First-principles data

When a surface O atom (bonded to O and 3 La; 2.7 Å below the adsorbate-free surface's top heavy atom) beside reacted F2 (split into 2 × F (on La)) on La2O3(0001) (hexagonal, hydroxylated, 10.0 OH/nm²) (at a coverage of 0.83/nm²) is calculated with r2SCAN ΔSCF on r2SCAN+rVV10 geometries (remark: its lab check passed, but had no case like this; one of several forms of this termination; the surface is metastable, as it has a lower form; other products may be lower; a little less sure, as it converged slowly), the binding energy Eb of the oxygen 1s level with respect to the vacuum level of the surface without adsorbates (calibrated to one measured line) is 535.01 eV. When a surface O atom (bonded to 3 Al, and to Si of the adsorbate; 2.7 Å below the adsorbate-free surface's top heavy atom; one of 3 alike) beside the adsorbed product of the step O-H* + SiH3(NiPr2) → O-SiH3* + HNiPr2 on chlorinated α-Al2O3(0001) slab with a terminal Cl density of 5.1 nm⁻² and a bridging OH density of 5.1 nm⁻² (at a coverage of 0.73/nm²) is calculated with HSE06 ΔSCF on r2SCAN+rVV10 geometries (remark: its lab check passed, but had no case like this; the product may have lower forms), the binding energy Eb of the oxygen 1s level with respect to the vacuum level of the surface without adsorbates (calibrated to one measured line) is 538.67 eV and the O 1s relative binding energy (substrate line set to zero) is 0.60 eV. When an O atom (bonded to C, and to Ru of the surface; one of 3 alike) of intact adsorbed Cr(CO)6 on Ru(0001)-(2×2) with 0.25 ML of O in hcp sites (at a coverage of 0.99/nm²) is calculated with RPBE ΔSCF on r2SCAN+rVV10 geometries (remark: its lab check passed, but had no case like this; at best metastable, as a reacted form is lower), the binding energy of the O 1s photoemission line (zero at the Fermi level, calibrated using one measured line) is 531.10 eV. We ran r2SCAN ΔSCF on r2SCAN+rVV10 geometries on an O atom (in C6H14O3V; bonded to V) of the adsorbed product of the step O-H* + VO(OiPr)3 → O-VO(OiPr)2* + iPrOH on hydroxylated monoclinic HfO2 (-111) facet with 2.3 terminal OH and 2.3 μ-OH groups per nm² (at a coverage of 0.76/nm²) (remark: its lab check passed, but had no case like this; the product may have lower forms) and found that its binding energy Eb of the oxygen 1s level with respect to the vacuum level of the surface without adsorbates (calibrated to one measured line) is 535.61 eV, its O 1s relative binding energy (substrate line set to zero) is 0.40 eV, its initial-state O 1s chemical shift referenced to the substrate signal is 0.62 eV and its final-state contribution to the O 1s core-level shift relative to the substrate peak is -0.22 eV. We ran PBEsol ΔSCF on r2SCAN+rVV10 geometries on an O atom (in a molecule with no bond to the surface; bonded to C and Si; one of 3 alike) of intact adsorbed Si(nPr)(OMe)3 on α-cristobalite SiO2(101) with 2.4 OSiMe3 and 2.4 OH per nm² (coverage 0.61 per nm²) (remark: its lab check passed, but had no case like this; one of several forms of this termination) and found that its binding energy Eb of the oxygen 1s level with respect to the vacuum level of the surface without adsorbates (calibrated to one measured line) is 537.43 eV and its O 1s relative binding energy (substrate line set to zero) is 0.20 eV. When an O atom (bonded to H and C; donating an H bond to O) of intact adsorbed acetic acid on fluorinated wurtzite ZnO(10-10) (F coverage 11.9 nm⁻²) (at a coverage of 0.75/nm²) is calculated with PBEsol ΔSCF on r2SCAN+rVV10 geometries (remark: its lab check passed, but had no case like this; the surface is metastable, as it has a lower form), the binding energy Eb of the oxygen 1s level with respect to the vacuum level of the surface without adsorbates (calibrated to one measured line) is 539.24 eV and the O 1s relative binding energy (substrate line set to zero) is 2.05 eV. When an O atom (bonded to 2 Si at 1.64 to 1.66 Å with an angle of 123°; 2.8 Å from the defect's centre; 3.2 Å into the amorphous SiO2 from the electrode's outer plane) at N on O's site (1.5 Å outside the electrode's outer plane) in a stack of Mo(110)/a-SiO2/Mo(110) MIM structure with 1.8 added oxygen atoms per nm² is calculated with r2SCAN ΔSCF (remark: atoms' shifts narrowly missed their lab check; one small model of the interface; the stack has a lower, rebuilt form; the oxide's binding energies are probably too high), the O 1s CEBE (zero at EF, scale calibrated to one measured line) is 531.89 eV. When an O atom (in C6MoO5; bonded to C; one of 4 alike) of reacted Mo(CO)6 (split into C6MoO5 (on Si and Ti) and O (on Si and Ti)) on bare C54-phase TiSi2(001) (at a coverage of 0.64/nm²) is calculated with RPBE ΔSCF on r2SCAN+rVV10 geometries (remark: its lab check passed, but had no case like this; the thin slab distorts; the surface is metastable, as it has a lower form; other products may be lower), the binding energy of the O 1s photoemission line (zero at the Fermi level, calibrated using one measured line) is 532.46 eV. When a surface O atom (bonded to Zn and Ga, and to Ta of the adsorbate; 0.5 Å below the adsorbate-free surface's top heavy atom) beside the adsorbed product of the step O-H* + O-Ta(NMe2)4* → (O)2Ta(NMe2)3* + HNMe2 (earlier: Ta(NMe2)5 binds at O-H and loses NMe2 as HNMe2) on a-InGaZnO4 functionalized with OH at 6.9 groups/nm² (at a coverage of 0.86/nm²) is calculated with PBEsol ΔSCF on r2SCAN+rVV10 geometries (remark: its lab check passed, but had no case like this; one small patch, and a learned potential made the glass; the surface is metastable, as it has a lower form; the product may have lower forms), the binding energy Eb of the oxygen 1s level with respect to the vacuum level of the surface without adsorbates (calibrated to one measured line) is 535.74 eV and the O 1s relative binding energy (substrate line set to zero) is 1.09 eV. We ran HSE06 ΔSCF on r2SCAN+rVV10 geometries on an O atom (in OH; bonded to H, and to As of the surface; donating an H bond to O) of reacted H2O2 (split into OH (on As) and OH (on Ga)) on bare In0.5Ga0.5As (110) substrate (at a coverage of 0.69/nm²) (remark: its lab check passed, but had no case like this; the alloy is an ordered stand-in; other products may be lower) and found that its binding energy Eb of the oxygen 1s level with respect to the vacuum level of the surface without adsorbates (calibrated to one measured line) is 535.55 eV. When an O atom (bonded to 1 Mg at 2.09 Å, 2 Zr at 2.12 to 2.22 Å and 1 Hf at 2.12 Å; bonded to the added Mg; 3.8 Å into the orthorhombic Hf0.5Zr0.5O2 from the electrode's outer plane that the polarization points towards) at Mg on Hf's site (3.0 Å into the orthorhombic Hf0.5Zr0.5O2 from the electrode's outer plane that the polarization points towards) in a stack of orthorhombic Hf0.5Zr0.5O2 between TiN(111) electrodes with 5.6 more O per nm² is calculated with LAK ΔSCF on r2SCAN geometries (remark: atoms' shifts narrowly missed their lab check; one small model of the interface; the oxide has a head-to-head domain wall; the oxide's binding energies are probably too high), the O 1s CEBE (zero at EF, scale calibrated to one measured line) is 531.68 eV. When a surface O atom (bonded to 2 Ga, and to Si of the adsorbate; 0.1 Å above the adsorbate-free surface's top heavy atom) beside reacted trisilylamine (split into H8NSi3 (on Ga and O) and H (on Ga)) on pristine β-Ga2O3(010) (at a coverage of 0.73/nm²) is calculated with PBEsol ΔSCF on r2SCAN+rVV10 geometries (remark: its lab check passed, but had no case like this; the surface is metastable, as it has a lower form; other products may be lower), the binding energy Eb of the oxygen 1s level with respect to the vacuum level of the surface without adsorbates (calibrated to one measured line) is 537.62 eV and the O 1s relative binding energy (substrate line set to zero) is 1.20 eV.